First-principles data

With hybrid DFT (HSE06), we obtain for scandium ad-atom on a single freestanding sheet of 2H-phase MoTe₂ (remark: the same atoms are lower as another defect; such sites, shapes and spins missed their lab check) a vertical distance of Sc above the outermost atomic plane, charge -1 of 1.89 Å and a Bader charge of the Sc atom in charge state -1 of 0.89 e.